Compound & Symmetry & Case & Functional & Remark & Result \\
\hline
As1 Au1 C2 Mn4 & P-6m2, hexagonal & (11-20)-oriented surface, 4.4 Å thick layer & r2SCAN+rVV10 & - & N(E) within ~0.2 eV of EF 0.371 states/eV per atom; electron spin polarization in an energy window around EF -22.65 %; largest single-site spin moment (m_max) 3.243 μB \\
Au1 Co1 Sn4 & P4/mmm, tetragonal & - & DFT-r2SCAN & - & N(E) within ~0.2 eV of EF 0.436 states/eV per atom \\
theta-CuGa2 & - & (001)-oriented surface, 17.3 Å thick layer & DFT-r2SCAN & - & N(E) within ~0.2 eV of EF 0.363 states/eV per atom \\
Ti5Fe4Rh & P4/mmm & (110) surface, 6.2 Å film & DFT-r2SCAN & doubtful & N(E) within ~0.2 eV of EF 0.917 states/eV per atom; electron spin polarization in an energy window around EF -37.16 %; largest single-site spin moment (m_max) 2.534 μB \\
O6 Rh2 W1 & P4_2/mnm, tetragonal & (001)-oriented surface, 13.5 Å thick layer & DFT-PBEsol & - & N(E) within ~0.2 eV of EF 0.494 states/eV per atom \\
NiAg2Al5 & R3m & (11-20) surface, 7.1 Å film & DFT-PBEsol & doubtful: the cells may differ in a second way, such as a distortion that only some of them made, so their differences needn't come from the stated change & N(E) within ~0.2 eV of EF 0.566 states/eV per atom \\
Au3 Mg1 Zr2 & P4/mmm, tetragonal & (101)-oriented surface, 11.9 Å thick layer & DFT-r2SCAN & - & N(E) within ~0.2 eV of EF 0.790 states/eV per atom \\
Nb4 Ti1 & C2/m, monoclinic & (100)-oriented surface, 6.7 Å thick layer & r2SCAN+rVV10 & - & N(E) within ~0.2 eV of EF 1.172 states/eV per atom \\